First-principles data

r2SCAN+rVV10 gives the (011) face of AlMg3CuTe5 (C222) a specific surface energy of 0.5 J/m².